crystal; symmetry; system; theory; remark; result
Sr2Bi; I4/mmm; holes; r2SCAN + spin-orbit coupling; The undoped crystal's own electrons and holes change the coefficient by 10 μV/K or more up to 10²⁰ per cm³ at 300 K, up to 10²¹ at 600 K and up to 10²¹ at 900 K, and the second set's often at heavier doping and lower temperature too. Those values, of which some even have their sign reversed, hang on the overlap, and on giving electrons and holes the same relaxation time. r2SCAN can close a real gap. HSE06 gives these bands no gap; "Seebeck coefficient at 900 K and a carrier concentration of 1e+18 cm⁻³ -12 μV/K; Seebeck coefficient at 900 K and a carrier concentration of 1e+19 cm⁻³ -12 μV/K; Seebeck coefficient at 900 K and a carrier concentration of 1e+20 cm⁻³ -7 μV/K; Seebeck coefficient at 900 K and a carrier concentration of 1e+21 cm⁻³ 18 μV/K"
4H-SnSe2; -; conduction-band electrons; r2SCAN + spin-orbit coupling; The undoped crystal's own electrons and holes change the coefficient by 10 μV/K or more up to 10¹⁸ per cm³ at 600 K and up to 10¹⁹ at 900 K, and the second set's often at heavier doping and lower temperature too. Those values hang on the gap, and on giving electrons and holes the same relaxation time. r2SCAN usually makes a gap too narrow. HSE06 gives these bands a gap of 1.03 eV; "Seebeck coefficient at 900 K and a carrier concentration of 1e+18 cm⁻³ -349 μV/K; Seebeck coefficient at 900 K and a carrier concentration of 1e+19 cm⁻³ -378 μV/K; Seebeck coefficient at 900 K and a carrier concentration of 1e+20 cm⁻³ -217 μV/K; Seebeck coefficient at 900 K and a carrier concentration of 1e+21 cm⁻³ -85 μV/K"
Hg3ZnS4; P-43m; conduction-band electrons; r2SCAN + spin-orbit coupling; The undoped crystal's own electrons and holes change the coefficient by 10 μV/K or more up to 10¹⁸ per cm³ at 600 K and up to 10¹⁸ at 900 K, and the second set's often at heavier doping and lower temperature too. Those values hang on the gap, and on giving electrons and holes the same relaxation time. r2SCAN usually makes a gap too narrow. HSE06 gives these bands a gap of 1.04 eV; "Seebeck coefficient at 900 K and a carrier concentration of 1e+18 cm⁻³ -167 μV/K; Seebeck coefficient at 900 K and a carrier concentration of 1e+19 cm⁻³ -143 μV/K"
HgC12N6H8Br2; P-1; positive charge carriers (holes); HSE06 + spin-orbit coupling; -; "Seebeck coefficient at 900 K and a carrier concentration of 1e+18 cm⁻³ 731 μV/K; Seebeck coefficient at 900 K and a carrier concentration of 1e+19 cm⁻³ 532 μV/K; Seebeck coefficient at 900 K and a carrier concentration of 1e+20 cm⁻³ 334 μV/K; Seebeck coefficient at 900 K and a carrier concentration of 1e+21 cm⁻³ 135 μV/K"
Zn2Pt3O8; C2/m; holes; r2SCAN + spin-orbit coupling; -; "Seebeck coefficient at 900 K and a carrier concentration of 1e+18 cm⁻³ 780 μV/K; Seebeck coefficient at 900 K and a carrier concentration of 1e+19 cm⁻³ 589 μV/K; Seebeck coefficient at 900 K and a carrier concentration of 1e+20 cm⁻³ 392 μV/K; Seebeck coefficient at 900 K and a carrier concentration of 1e+21 cm⁻³ 203 μV/K"
AgZn2InS4; I-42m; electrons; HSE06 + spin-orbit coupling; -; "Seebeck coefficient at 900 K and a carrier concentration of 1e+18 cm⁻³ -427 μV/K; Seebeck coefficient at 900 K and a carrier concentration of 1e+19 cm⁻³ -236 μV/K; Seebeck coefficient at 900 K and a carrier concentration of 1e+20 cm⁻³ -86 μV/K"
Cs2Te2; Pbam; positive charge carriers (holes); r2SCAN + spin-orbit coupling; The undoped crystal's own electrons and holes change the coefficient by 10 μV/K or more up to 10¹⁸ per cm³ at 900 K, and the second set's often at heavier doping and lower temperature too. Those values hang on the gap, and on giving electrons and holes the same relaxation time. r2SCAN usually makes a gap too narrow. HSE06 gives these bands a gap of 1.74 eV; "Seebeck coefficient at 900 K and a carrier concentration of 1e+18 cm⁻³ 700 μV/K; Seebeck coefficient at 900 K and a carrier concentration of 1e+19 cm⁻³ 533 μV/K; Seebeck coefficient at 900 K and a carrier concentration of 1e+20 cm⁻³ 339 μV/K; Seebeck coefficient at 900 K and a carrier concentration of 1e+21 cm⁻³ 168 μV/K"
C2H4AgN5O5; Cc; conduction-band electrons; r2SCAN + spin-orbit coupling; The electrons are so heavy that they may hop rather than move in bands, which the calculation assumes; "Seebeck coefficient at 900 K and a carrier concentration of 1e+18 cm⁻³ -834 μV/K; Seebeck coefficient at 900 K and a carrier concentration of 1e+19 cm⁻³ -636 μV/K; Seebeck coefficient at 900 K and a carrier concentration of 1e+20 cm⁻³ -437 μV/K; Seebeck coefficient at 900 K and a carrier concentration of 1e+21 cm⁻³ -236 μV/K"
YSc3(BO3)4; P-1; conduction-band electrons; HSE06 + spin-orbit coupling; -; "Seebeck coefficient at 900 K and a carrier concentration of 1e+18 cm⁻³ -764 μV/K; Seebeck coefficient at 900 K and a carrier concentration of 1e+19 cm⁻³ -566 μV/K; Seebeck coefficient at 900 K and a carrier concentration of 1e+20 cm⁻³ -369 μV/K; Seebeck coefficient at 900 K and a carrier concentration of 1e+21 cm⁻³ -183 μV/K"
SrBi6V4O20; P-1; conduction-band electrons; HSE06 + spin-orbit coupling; The electrons are so heavy that they may hop rather than move in bands, which the calculation assumes; "Seebeck coefficient at 900 K and a carrier concentration of 1e+18 cm⁻³ -772 μV/K; Seebeck coefficient at 900 K and a carrier concentration of 1e+19 cm⁻³ -574 μV/K; Seebeck coefficient at 900 K and a carrier concentration of 1e+20 cm⁻³ -375 μV/K; Seebeck coefficient at 900 K and a carrier concentration of 1e+21 cm⁻³ -175 μV/K"
MgV2O6; C2/c; conduction-band electrons; r2SCAN + spin-orbit coupling; The electrons are so heavy that they may hop rather than move in bands, which the calculation assumes; "Seebeck coefficient at 900 K and a carrier concentration of 1e+18 cm⁻³ -861 μV/K; Seebeck coefficient at 900 K and a carrier concentration of 1e+19 cm⁻³ -663 μV/K; Seebeck coefficient at 900 K and a carrier concentration of 1e+20 cm⁻³ -465 μV/K; Seebeck coefficient at 900 K and a carrier concentration of 1e+21 cm⁻³ -266 μV/K"
Ga2AlAsTe3; Cm; conduction-band electrons; HSE06 + spin-orbit coupling; -; "Seebeck coefficient at 900 K and a carrier concentration of 1e+18 cm⁻³ -424 μV/K; Seebeck coefficient at 900 K and a carrier concentration of 1e+19 cm⁻³ -413 μV/K; Seebeck coefficient at 900 K and a carrier concentration of 1e+20 cm⁻³ -232 μV/K; Seebeck coefficient at 900 K and a carrier concentration of 1e+21 cm⁻³ -93 μV/K"
LiInRh4O8; F-43m; holes; HSE06 + spin-orbit coupling; -; "Seebeck coefficient at 900 K and a carrier concentration of 1e+18 cm⁻³ 888 μV/K; Seebeck coefficient at 900 K and a carrier concentration of 1e+19 cm⁻³ 690 μV/K; Seebeck coefficient at 900 K and a carrier concentration of 1e+20 cm⁻³ 491 μV/K; Seebeck coefficient at 900 K and a carrier concentration of 1e+21 cm⁻³ 294 μV/K"
Zn(N3)2; P21/c; conduction-band electrons; HSE06 + spin-orbit coupling; The electrons are so heavy that they may hop rather than move in bands, which the calculation assumes; "Seebeck coefficient at 900 K and a carrier concentration of 1e+18 cm⁻³ -780 μV/K; Seebeck coefficient at 900 K and a carrier concentration of 1e+19 cm⁻³ -581 μV/K; Seebeck coefficient at 900 K and a carrier concentration of 1e+20 cm⁻³ -382 μV/K; Seebeck coefficient at 900 K and a carrier concentration of 1e+21 cm⁻³ -180 μV/K"
BaPd2Se4; P21/m; conduction-band electrons; HSE06 + spin-orbit coupling; -; "Seebeck coefficient at 900 K and a carrier concentration of 1e+18 cm⁻³ -570 μV/K; Seebeck coefficient at 900 K and a carrier concentration of 1e+19 cm⁻³ -386 μV/K; Seebeck coefficient at 900 K and a carrier concentration of 1e+20 cm⁻³ -196 μV/K; Seebeck coefficient at 900 K and a carrier concentration of 1e+21 cm⁻³ -51 μV/K"
Cu2InBS4; I-4; conduction-band electrons; r2SCAN + spin-orbit coupling; -; "Seebeck coefficient at 900 K and a carrier concentration of 1e+18 cm⁻³ -474 μV/K; Seebeck coefficient at 900 K and a carrier concentration of 1e+19 cm⁻³ -283 μV/K; Seebeck coefficient at 900 K and a carrier concentration of 1e+20 cm⁻³ -139 μV/K"
Cd5Te4S; R3m; positive charge carriers (holes); HSE06 + spin-orbit coupling; -; "Seebeck coefficient at 900 K and a carrier concentration of 1e+18 cm⁻³ 502 μV/K; Seebeck coefficient at 900 K and a carrier concentration of 1e+19 cm⁻³ 338 μV/K; Seebeck coefficient at 900 K and a carrier concentration of 1e+20 cm⁻³ 176 μV/K; Seebeck coefficient at 900 K and a carrier concentration of 1e+21 cm⁻³ 84 μV/K"
Bi6SeO12; R-3; conduction-band electrons; HSE06 + spin-orbit coupling; -; "Seebeck coefficient at 900 K and a carrier concentration of 1e+18 cm⁻³ -692 μV/K; Seebeck coefficient at 900 K and a carrier concentration of 1e+19 cm⁻³ -494 μV/K; Seebeck coefficient at 900 K and a carrier concentration of 1e+20 cm⁻³ -296 μV/K; Seebeck coefficient at 900 K and a carrier concentration of 1e+21 cm⁻³ -101 μV/K"
BaLa2ZnS5; I4/mcm; positive charge carriers (holes); HSE06 + spin-orbit coupling; -; "Seebeck coefficient at 900 K and a carrier concentration of 1e+18 cm⁻³ 692 μV/K; Seebeck coefficient at 900 K and a carrier concentration of 1e+19 cm⁻³ 494 μV/K; Seebeck coefficient at 900 K and a carrier concentration of 1e+20 cm⁻³ 300 μV/K; Seebeck coefficient at 900 K and a carrier concentration of 1e+21 cm⁻³ 127 μV/K"
MgZn3O4; Pmn21; electrons; HSE06 + spin-orbit coupling; -; "Seebeck coefficient at 900 K and a carrier concentration of 1e+18 cm⁻³ -479 μV/K; Seebeck coefficient at 900 K and a carrier concentration of 1e+19 cm⁻³ -284 μV/K; Seebeck coefficient at 900 K and a carrier concentration of 1e+20 cm⁻³ -116 μV/K"
BaNi2P4; Immm; electrons; r2SCAN + spin-orbit coupling; The undoped crystal's own electrons and holes change the coefficient by 10 μV/K or more up to 10²¹ per cm³ at 300 K, up to 10²¹ at 600 K and up to 10²¹ at 900 K, and the second set's often at heavier doping and lower temperature too. Those values, of which some even have their sign reversed, hang on the overlap, and on giving electrons and holes the same relaxation time. r2SCAN can close a real gap. HSE06 gives these bands no gap; "Seebeck coefficient at 900 K and a carrier concentration of 1e+18 cm⁻³ 16 μV/K; Seebeck coefficient at 900 K and a carrier concentration of 1e+19 cm⁻³ 16 μV/K; Seebeck coefficient at 900 K and a carrier concentration of 1e+20 cm⁻³ 16 μV/K; Seebeck coefficient at 900 K and a carrier concentration of 1e+21 cm⁻³ 15 μV/K"
Na3Ga(HPO4)(PO4)(OH); C2/m; positive charge carriers (holes); r2SCAN + spin-orbit coupling; The holes are so heavy that they may hop rather than move in bands, which the calculation assumes; "Seebeck coefficient at 900 K and a carrier concentration of 1e+18 cm⁻³ 810 μV/K; Seebeck coefficient at 900 K and a carrier concentration of 1e+19 cm⁻³ 612 μV/K; Seebeck coefficient at 900 K and a carrier concentration of 1e+20 cm⁻³ 414 μV/K; Seebeck coefficient at 900 K and a carrier concentration of 1e+21 cm⁻³ 219 μV/K"
Ag2CuSbSe4; I-42m; conduction-band electrons; r2SCAN + spin-orbit coupling; The undoped crystal's own electrons and holes change the coefficient by 10 μV/K or more up to 10²⁰ per cm³ at 300 K, up to 10²⁰ at 600 K and up to 10²¹ at 900 K, and the second set's often at heavier doping and lower temperature too. Those values, of which some even have their sign reversed, hang on the overlap, and on giving electrons and holes the same relaxation time. r2SCAN can close a real gap; "Seebeck coefficient at 900 K and a carrier concentration of 1e+18 cm⁻³ 12 μV/K; Seebeck coefficient at 900 K and a carrier concentration of 1e+19 cm⁻³ 11 μV/K; Seebeck coefficient at 900 K and a carrier concentration of 1e+20 cm⁻³ -1 μV/K; Seebeck coefficient at 900 K and a carrier concentration of 1e+21 cm⁻³ -68 μV/K"
RbGeBr3; Pna21; positive charge carriers (holes); HSE06 + spin-orbit coupling; -; "Seebeck coefficient at 900 K and a carrier concentration of 1e+18 cm⁻³ 500 μV/K; Seebeck coefficient at 900 K and a carrier concentration of 1e+19 cm⁻³ 305 μV/K; Seebeck coefficient at 900 K and a carrier concentration of 1e+20 cm⁻³ 136 μV/K"